Simulation summary

With r2SCAN, we obtain for trigonal AgAlSe2 (silver aluminum selenide) (P3m1) a mean Bader basin volume V_Bader of Ag of 22.9 Å3, a mean Bader basin volume V_Bader of Al of 5.6 Å3 and a mean Bader basin volume V_Bader of Se of 28.6 Å3. Calculations on La6SnTe5 (C2/m) with r2SCAN+rVV10 yield a mean Bader basin volume V_Bader of La of 24.9 Å3, a mean Bader basin volume V_Bader of Sn of 44.4 Å3 and a mean Bader basin volume V_Bader of Te of 43.2 Å3. Calculations on Ti3Cu2 (I4/mmm) with r2SCAN yield a mean Bader basin volume V_Bader of Ti of 14.4 Å3 and a mean Bader basin volume V_Bader of Cu of 15.3 Å3. With r2SCAN, we obtain for Ti6TaIn5 (Cmmm) a mean Bader basin volume V_Bader of Ti of 13.5 Å3, a mean Bader basin volume V_Bader of Ta of 23.7 Å3 and a mean Bader basin volume V_Bader of In of 24.6 Å3. With r2SCAN, we obtain for orthorhombic Sr-Pt-Cu compound SrPtCu2 (Pmmn) a mean Bader basin volume V_Bader of Sr of 19.8 Å3, a mean Bader basin volume V_Bader of Pt of 28.1 Å3 and a mean Bader basin volume V_Bader of Cu of 16.1 Å3. Calculations on Cs3TlBr4 (P2/c) with r2SCAN+rVV10 yield a mean Bader basin volume V_Bader of Cs of 40.4 Å3, a mean Bader basin volume V_Bader of Tl of 35.6 Å3 and a mean Bader basin volume V_Bader of Br of 46.2 Å3. Calculations on monoclinic C15H17Cl2NO (Cc) with r2SCAN+rVV10 yield a mean Bader basin volume V_Bader of C of 8.9 Å3, a mean Bader basin volume V_Bader of H of 6.5 Å3, a mean Bader basin volume V_Bader of O of 14.0 Å3, a mean Bader basin volume V_Bader of N of 10.9 Å3 and a mean Bader basin volume V_Bader of Cl of 30.0 Å3. With r2SCAN, we obtain for tetragonal Zn2PtO4 (zinc platinum oxide) (P4_322) a mean Bader basin volume V_Bader of Zn of 9.8 Å3, a mean Bader basin volume V_Bader of Pt of 12.3 Å3 and a mean Bader basin volume V_Bader of O of 11.5 Å3. With r2SCAN, we obtain for monoclinic Hf5MoN6 (hafnium molybdenum nitride) (C2/m) a mean Bader basin volume V_Bader of Hf of 10.7 Å3, a mean Bader basin volume V_Bader of Mo of 13.7 Å3 and a mean Bader basin volume V_Bader of N of 11.5 Å3. With r2SCAN, we obtain for tetragonal La3Al2O7 (lanthanum aluminum oxide) (I4/mmm) a mean Bader basin volume V_Bader of La of 18.1 Å3, a mean Bader basin volume V_Bader of Al of 3.1 Å3 and a mean Bader basin volume V_Bader of O of 11.9 Å3. With r2SCAN, we obtain for rhombohedral YIn(BO3)2 (R-3) a mean Bader basin volume V_Bader of Y of 12.5 Å3, a mean Bader basin volume V_Bader of In of 11.4 Å3, a mean Bader basin volume V_Bader of B of 1.6 Å3 and a mean Bader basin volume V_Bader of O of 14.1 Å3. With r2SCAN+rVV10, we obtain for rhombohedral MgPTe3 (R-3) a mean Bader basin volume V_Bader of Mg of 6.7 Å3, a mean Bader basin volume V_Bader of P of 18.9 Å3 and a mean Bader basin volume V_Bader of Te of 41.4 Å3. Calculations on hexagonal La-Ni-Pt compound LaNiPt (P-6m2) with r2SCAN yield a mean Bader basin volume V_Bader of La of 21.1 Å3, a mean Bader basin volume V_Bader of Ni of 16.6 Å3 and a mean Bader basin volume V_Bader of Pt of 25.7 Å3. Calculations on monoclinic C6H6CuN2O4 (C2/c) with r2SCAN+rVV10 yield a mean Bader basin volume V_Bader of Cu of 9.2 Å3, a mean Bader basin volume V_Bader of C of 8.5 Å3, a mean Bader basin volume V_Bader of O of 15.2 Å3, a mean Bader basin volume V_Bader of N of 12.9 Å3 and a mean Bader basin volume V_Bader of H of 5.0 Å3. Calculations on tetragonal Ca-Pd-Au compound CaPd2Au (P4/mmm) with r2SCAN yield a mean Bader basin volume V_Bader of Ca of 11.4 Å3, a mean Bader basin volume V_Bader of Pd of 18.9 Å3 and a mean Bader basin volume V_Bader of Au of 21.3 Å3. With r2SCAN+rVV10, we obtain for triclinic C14H26N2O10 (P1) a mean Bader basin volume V_Bader of C of 7.0 Å3, a mean Bader basin volume V_Bader of H of 4.9 Å3, a mean Bader basin volume V_Bader of O of 16.9 Å3 and a mean Bader basin volume V_Bader of N of 8.4 Å3. Calculations on LiBaInSb2 (I-4m2) with r2SCAN+rVV10 yield a mean Bader basin volume V_Bader of Li of 3.9 Å3, a mean Bader basin volume V_Bader of Ba of 30.0 Å3, a mean Bader basin volume V_Bader of In of 26.9 Å3 and a mean Bader basin volume V_Bader of Sb of 44.0 Å3. With r2SCAN+rVV10, we obtain for rhombohedral Rb4Y3PaSe8 (rubidium yttrium protactinium selenide) (R-3m) a mean Bader basin volume V_Bader of Rb of 28.1 Å3, a mean Bader basin volume V_Bader of Y of 15.7 Å3, a mean Bader basin volume V_Bader of Pa of 22.5 Å3 and a mean Bader basin volume V_Bader of Se of 38.1 Å3. With r2SCAN, we obtain for monoclinic AgZn(SeO4)2 (C2/m) a mean Bader basin volume V_Bader of Ag of 15.6 Å3, a mean Bader basin volume V_Bader of Zn of 8.6 Å3, a mean Bader basin volume V_Bader of Se of 8.5 Å3 and a mean Bader basin volume V_Bader of O of 14.7 Å3. Calculations on triclinic C14H16O3S (P-1) with r2SCAN+rVV10 yield a mean Bader basin volume V_Bader of C of 9.3 Å3, a mean Bader basin volume V_Bader of H of 6.6 Å3, a mean Bader basin volume V_Bader of O of 16.4 Å3 and a mean Bader basin volume V_Bader of S of 27.1 Å3. With r2SCAN, we obtain for trigonal AgPtIO6 (P-31c) a mean Bader basin volume V_Bader of Ag of 18.0 Å3, a mean Bader basin volume V_Bader of Pt of 12.9 Å3, a mean Bader basin volume V_Bader of I of 9.4 Å3 and a mean Bader basin volume V_Bader of O of 13.3 Å3. Calculations on orthorhombic Sc-Hf-Rh compound Sc5HfRh6 (Cmmm) with r2SCAN yield a mean Bader basin volume V_Bader of Sc of 10.1 Å3, a mean Bader basin volume V_Bader of Hf of 13.1 Å3 and a mean Bader basin volume V_Bader of Rh of 22.8 Å3. Calculations on Sr5RhCl5 (C2/m) with r2SCAN+rVV10 yield a mean Bader basin volume V_Bader of Sr of 21.2 Å3, a mean Bader basin volume V_Bader of Rh of 52.1 Å3 and a mean Bader basin volume V_Bader of Cl of 36.3 Å3. Calculations on orthorhombic Ag2CrTe4 (silver chromium telluride) (Imma) with r2SCAN+rVV10 yield a mean Bader basin volume V_Bader of Ag of 21.9 Å3, a mean Bader basin volume V_Bader of Cr of 11.9 Å3 and a mean Bader basin volume V_Bader of Te of 34.1 Å3.